* Hf5 Si1 in Cmmm, no. 65, P = 5 GPa: PBEsol (remark: doubtful: it relaxed to a cell whose proportions differ from the given one's by over 8%) calculated bandgap 0.00 eV
* Os1 Ta3 in Pm-3n, no. 223, under uniaxial strain of -1.5% in the [110] direction: MS2 calculated bandgap 0.00 eV
* Br2 Cl4 Hf1 Na2 in C2/m, no. 12: r2SCAN0 calculated bandgap 6.10 eV
* Al1 Cu1 Ni1 Ti1 in P-3m1, no. 164: TM calculated bandgap 0.00 eV
* Pb4 S6 Se1 Sn3 in Cm, no. 8: r2SCAN+rVV10 calculated bandgap 0.26 eV
* W3Pt in Pm-3n, on the lattice of V3Pt: PBEsol+SOC calculated bandgap 0.00 eV
* Pt1 Re1 S2 Se2 in Cm, no. 8, using the TaPtS₂Se₂ cell parameters: r2SCAN+D3(BJ) calculated bandgap 0.00 eV
* N2 P1 Y2 in I4/mmm, no. 139, using the U₂PN₂ cell parameters: HSE06 calculated bandgap 0.00 eV